| formula | space group | system | theory | remark | photon energy at which the absorption coefficient reaches 1 μm⁻¹ [eV] |
|---|---|---|---|---|---|
| LiSrN | P4/nmm, No. 129 | gap: HSE06, wavelength: 589, thickness: 500 | r²SCAN+rVV10 with independent particles and HSE06's gap, where absorption reaches 1 per μm | - | 1.76 |
| α-As<sub>2</sub>Te<sub>3</sub> | - | - | r²SCAN+rVV10 with independent particles and r²SCAN+rVV10's gap, where absorption reaches 1 per μm | by direct transitions alone, 0.13 eV above the indirect gap | 0.66 |
| Li<sub>4</sub>CdAs<sub>2</sub> | Pmm2, No. 25 | - | r²SCAN+rVV10 with independent particles and r²SCAN+rVV10's gap, where absorption reaches 1 per μm | - | 1.35 |
| KInBr<sub>2</sub> | R-3m, No. 166 | - | r²SCAN+rVV10 with independent particles and HSE06's gap, where absorption reaches 1 per μm | - | 3.54 |
| MgIn<sub>2</sub>Te<sub>4</sub> | I-4, No. 82 | - | r²SCAN+rVV10 with independent particles and r²SCAN+rVV10's gap, where absorption reaches 1 per μm | - | 1.75 |
| Zn2SbBF4 | P212121 | - | r²SCAN+rVV10 with independent particles and HSE06's gap, where absorption reaches 1 per μm | by direct transitions alone, 0.22 eV above the indirect gap | 3.68 |
| Cs<sub>2</sub>PtSb<sub>2</sub> | Cmcm, No. 63 | - | r²SCAN+rVV10 with independent particles and r²SCAN+rVV10's gap, where absorption reaches 1 per μm | by direct transitions alone, 0.09 eV above the indirect gap | 1.01 |
| TaNbCl8 | C2 | - | r²SCAN+rVV10 with independent particles and HSE06's gap, where absorption reaches 1 per μm | 0.54 eV above the gap | 2.62 |
| AlGeO<sub>3</sub> | P-31m, No. 162 | - | r²SCAN+rVV10 with independent particles and G0W0's gap, where absorption reaches 1 per μm | - | 6.36 |
| BaS3 | P-421m | gap: HSE06, wavelength: 589, thickness: 500 | r²SCAN with independent particles and HSE06's gap, where absorption reaches 1 per μm | - | 2.59 |
| AgNbMoO<sub>6</sub> | Ima2, No. 46 | - | r²SCAN with independent particles and HSE06's gap, where absorption reaches 1 per μm | by direct transitions alone, 0.13 eV above the indirect gap | 3.72 |
| cubic CsSnCl<sub>3</sub> | - | - | r²SCAN+rVV10 with independent particles and HSE06's gap, where absorption reaches 1 per μm | - | 1.17 |
| HgCd3Se4 | C2/m | gap: HSE06, wavelength: 589, thickness: 500 | r²SCAN+rVV10 with independent particles and HSE06's gap, where absorption reaches 1 per μm | by direct transitions alone, 0.21 eV above the indirect gap | 2.23 |
| RaGe<sub>2</sub>Br<sub>6</sub> | P4/mmm, No. 123 | - | r²SCAN+rVV10 with independent particles and r²SCAN+rVV10's gap, where absorption reaches 1 per μm | - | 0.96 |
| Na<sub>2</sub>AgSb | Cmcm, No. 63 | - | r²SCAN+rVV10 with independent particles and r²SCAN+rVV10's gap, where absorption reaches 1 per μm | by direct transitions alone, 0.43 eV above the indirect gap | 1.26 |
| CaLa<sub>2</sub>GeCl<sub>4</sub> | P-3m1, No. 164 | - | r²SCAN+rVV10 with independent particles and G0W0's gap, where absorption reaches 1 per μm | by direct transitions alone, 0.18 eV above the indirect gap | 0.97 |
| CuHgSi<sub>3</sub>As<sub>5</sub> | P1, No. 1 | gap: HSE06, wavelength: 589, thickness: 500 | r²SCAN with independent particles and HSE06's gap, where absorption reaches 1 per μm | - | 1.31 |
| LiSrSb | Pnma, No. 62 | gap: HSE06, wavelength: 589, thickness: 500 | r²SCAN+rVV10 with independent particles and HSE06's gap, where absorption reaches 1 per μm | - | 1.75 |
| SnNbCl<sub>7</sub> | Cm, No. 8 | - | r²SCAN+rVV10 with independent particles and HSE06's gap, where absorption reaches 1 per μm | by direct transitions alone, 0.03 eV above the indirect gap | 2.14 |
| MgGa<sub>2</sub>Se<sub>2</sub>S<sub>2</sub> | R-3m, No. 166 | - | r²SCAN+rVV10 with independent particles and HSE06's gap, where absorption reaches 1 per μm | 1.32 eV above the gap | 2.35 |
| GeBrCl<sub>4</sub> | P-3, No. 147 | gap: HSE06, wavelength: 589, thickness: 500 | r²SCAN with independent particles and HSE06's gap, where absorption reaches 1 per μm | by direct transitions alone, 2.17 eV above the indirect gap | 4.59 |
| ZrNBr | Pmmn | - | r²SCAN+D4 with independent particles and r²SCAN+D4's gap, where absorption reaches 1 per μm | - | 2.23 |
| RbAuS | Cmcm | gap: HSE06, wavelength: 589, thickness: 500 | r²SCAN with independent particles and HSE06's gap, where absorption reaches 1 per μm | by direct transitions alone, 0.56 eV above the indirect gap | 3.44 |
| LiSrP | P4/nmm | gap: G0W0, wavelength: 589, thickness: 100 | r²SCAN+rVV10 with independent particles and G0W0's gap, where absorption reaches 1 per μm | - | 1.94 |